Computed values

1. clean Co(0001) surface, reaction MoCl5 → MoCl5* (between the inhibitors) at a full inhibitor layer of acetylacetone (enol) (bound by Hacac → C5H7O2* + ½ H2; 2.7 per nm²), cell footprint 1.47 nm², gas pressure set to 10 Pa: transition-state theory on optB88-vdW//r2SCAN+rVV10 (remark: not checked against measurements; each molecule is taken to wait as the bound ion; from a constrained structure, not a true saddle; other bonds change too; the inhibitors move aside, over an unknown barrier; the top may be a constrained point on the way into the layer; with estimated vibrations) log10 of the reverse rate constant in s⁻¹ (400 °C) -0.8
2. cubic boron phosphide, molybdenum at the boron position (MoB), charge state -1: HSE06 hybrid DFT (remark: from a small supercell, whose images affect the defect strongly) distance from Mo to P (the 4 nearest P) 2.20 Å, stretching force constant between Mo and P (the 4 nearest P) 19.0 eV/Å²
3. Si0.5Ge0.5(100)-(2×1), with one H on each dimer atom, etch step (*Ge)2GeF2 + HF(g) + H2O(g) → (*Ge)GeF3 + *GeH + H2O(g) (HF breaking the Ge-Ge back bond, with H2O as the proton's relay; once the site has reacted with 1 HF), 1.22 nm² surface cell: r2SCAN+rVV10 (remark: one random arrangement of the alloy) lower bound on the transition state's imaginary frequency 254 cm-1
4. fluorinated monoclinic ZrO2(001) with 7.5 bridging F/nm², after adsorption of 5.6 HF/nm², removal of one surface atom as ZrF4(g), 1.07 nm² surface cell: HSE06//r2SCAN+rVV10 (remark: not checked against measurements; a rebuilt layer, which a real surface needn't reach; an upper bound) removal energy (at the easiest site found, with any ligands taken from the surface) 2.71 eV
5. antipolar o-Hf0.5Zr0.5O2 (Pbca) with 6.25% Ga cation substitution compensated by 1.56% vacancies on the O sublattice, on a (111) polar-phase template at +3% epitaxial strain, in its own energetically favored orientation, one Hf15Zr15Ga2O63 quasirandom configuration: r2SCAN+rVV10 effective coordination number of Ga 4.5, mean bond length of Ga 1.956 Å, effective coordination number of Hf 6.7, mean bond length of Hf 2.148 Å, effective coordination number of Zr 6.5, mean bond length of Zr 2.156 Å
6. a-InGaZnO (In:Ga:Zn = 4:2:3), Zn atom (bonded to 5 O; 3.45 Å from the defect) at an O vacancy holding one H (charge -1; as H on metal; the missing O was bonded to 2 In and 1 Ga; nearest metals Ga at 1.7 Å, In at 2.1 Å, Zn at 2.7 Å, In at 3.4 Å and Zn at 3.5 Å): HSE06 on r2SCAN geometries (remark: such values missed their lab check; a learned potential made the glass; it may ionize in a larger cell; metals trap two of the electrons, and in HSE06 such forms are almost never as stable as charge +1; includes a lasting rearrangement of the glass; the sign means little, as η is near 1) quadrupole coupling C_Q of ⁶⁷Zn -18.0 MHz
7. CH3(ads) → CH2(ads) + H(ads) on Al-terminated Al3Ta(110): harmonic transition-state theory on r2SCAN+rVV10//rev-vdW-DF2 (remark: the same calculation in rev-vdW-DF2 missed its lab check on barriers) log10 of the forward rate constant in s⁻¹ (200 °C) -2.1, log10 of the forward rate constant in s⁻¹ (300 °C) 0.3, log10 of the forward rate constant in s⁻¹ (400 °C) 2.1, log10 of the backward rate constant in s⁻¹ (300 °C, per site at unit coverages) 6.1
8. cubic diamond (carbon), vacancy adjacent to the vacancy (VC–VC), charge +1, spin 1/2, about Cs symmetry, nucleus: C with 4 C at 1.54 to 1.56 Å, 2.43 Å from the atom with the most spin, mean of 2 alike, the lower in isotropic coupling's size of 2 such: HSE06 hybrid DFT (remark: may be spin-contaminated) isotropic ¹³C hyperfine coupling a 21.9 MHz, axial ¹³C hyperfine coupling b (A∥ = a + 2b) 3.05 MHz, net spin on the atom (in its Voronoi cell) 0.024 electrons, net s spin on the atom (in its PAW sphere) 0.003 electrons, net p spin on the atom (in its PAW sphere) 0.015 electrons
9. α-cristobalite SiO2(101) with 4.9 single silanols per nm², reaction O-Hf(C5H5)(NMe2)2* + O3 → O-Hf(NMe2)2(C5H5O3)* (oxidant's insertion; following O-H* + HfCp(NMe2)3 → O-Hf(C5H5)(NMe2)2* + HNMe2; the grafted Hf is bonded to one O of the surface), 1.63 nm² cell: r2SCAN+rVV10 Bader charge of the reacting Hf atom at the transition state 2.39 e
10. Si(110), with one H on each top Si atom, then modified (added H: 4.8 per nm²), recoil ejection of SiH3 from the surface, 1.25 nm² cell, 0 K, initial velocity along the outward normal given to the whole SiH3 unit, which is anchored by 1 Si-Si bond and whose Si sits 0.97 Å below the top atom: r2SCAN+rVV10 on r2SCAN geometries (remark: the same calculation in r2SCAN missed its lab check on differences between elements' cohesive energies) frozen-atom removal energy (to take neutral SiH3 far away with every atom frozen) 3.05 eV
11. clean Mo(110) surface, reaction [C5H14NSi]* + Ru(EtCp)2 → EtCp* + [C5H14NSi]Ru(EtCp)* (Ru(EtCp)2 = bis(ethylcyclopentadienyl)ruthenium) at a full inhibitor layer of (dimethylamino)trimethylsilane (bound by SiMe3(NMe2) → SiC5H14N* + ½ H2; 2.0 per nm²), 1.54 nm² supercell: optB88-vdW//r2SCAN+rVV10 (remark: not checked against measurements; from a constrained structure, not a true saddle) transition-state energy (relative to the separated reactants) 3.70 eV, activation barrier (from the adsorbed state) 4.65 eV
12. W at the (21-31) twin boundary in hcp Ru, one solute atom per 0.93 nm²: GGA-PBEsol (remark: the same calculation in r2SCAN missed its lab check) segregation energy from a substitutional site in bulk Ru (negative if bound) (most stable site) -0.27 eV